compound & space group & case & theory & cell volume per atom [Å³/atom] \\
\hline
monoclinic Na$_2$YBiO$_4$ & P2/m, no. 10 & pressure: 7.5 GPa & GGA-PBEsol & 13.2 \\